| Formula | System | Theory | Result |
|---|---|---|---|
| transition state of the gas-phase abstraction Co(tmeda)Cl2 + H → Co(tmeda)Cl + HCl | triplet path; tmeda: tetramethylethylenediamine | ωB97X-D3(BJ) | distance between the Co and Cl atoms of the bond being broken 2.66 Å; Mayer bond order of the breaking Co–Cl bond 0.29; d(H–Cl) of the forming bond 1.37 Å; Mayer's bond order for the nascent hydrogen-chlorine bond 0.72 |
| the product complex of the gas-phase ligand exchange CoCl2 + AlH3 → CoHCl + AlH2Cl | quartet | ωB97X-D3(BJ) | r_Co–Cl (bond cleaved in the reaction) 2.32 Å; Mayer bond order for the cobalt–chlorine bond that undergoes cleavage in the reaction 0.54; r_Al–H (bond cleaved in the reaction) 4.63 Å; Mayer bond order for the aluminum–hydrogen bond that undergoes cleavage in the reaction 0.00; separation of the cobalt and hydrogen atoms between which the reaction forms a bond 1.56 Å; Mayer bond order of the Co–H bond formed in the reaction 1.00 |
| gaseous CoCl2(NCMe) | NCMe: acetonitrile | PBE0-D3(BJ) | r(Co-Cl) between the central atom and the ligand 2.147 Å; r(Co-N) between the central atom and the ligand 2.008 Å; intrinsic atomic orbital charge on the central Co 1.21 e; net Bader charge on the Co center 1.21 e |
| exchange reaction Co(CH2CHCH2)(CO)3(g) + Al(CH3)2Cl(g) → CoCl(CO)3(g) + Al(CH2CHCH2)(CH3)2(g) | - | ωB97X-D3(BJ) | length of the new cobalt–chlorine bond in the first reaction product 2.15 Å; Mayer bond order (MBO) of the newly formed Co–Cl bond in the first product 0.94; Hirshfeld atomic charge of cobalt in product 1 0.06 e; length of the newly formed Al–C bond in the second product 2.00 Å; second-product Mayer bond order for the newly created Al–C bond 1.48; Hirshfeld charge on Al in the second product 0.49 e |
| the product complex of the gas-phase protolysis Co(tmeda)Cl2 + HI → Co(tmeda)ClI + HCl | quartet; tmeda: tetramethylethylenediamine | ωB97X-D3(BJ) | r_Co–Cl (bond cleaved in the reaction) 4.64 Å; Mayer bond order for the cobalt–chlorine bond that undergoes cleavage in the reaction 0.00; r_H–I (bond cleaved in the reaction) 2.48 Å; Mayer bond order for the hydrogen–iodine bond that undergoes cleavage in the reaction 0.14; separation of the cobalt and iodine atoms between which the reaction forms a bond 2.55 Å; Mayer bond order of the Co–I bond formed in the reaction 0.83 |